First-principles data

According to r²SCAN on HSE06 geometries, Mn on Sn's site in rutile SnO2 (P42/mnm) (charge 0, spin 3/2, about D2h symmetry, nucleus: Sn with 6 O at 2.05 to 2.09 Å, 3.67 Å from the atom with the most spin, mean of 4 alike) (remark: the isotropic part lacks core polarization) has an isotropic component of the tin-119 hyperfine tensor of -12.6 MHz and an anisotropic part (A∥ − a)/2 of the ¹¹⁹Sn hyperfine interaction of -0.91 MHz.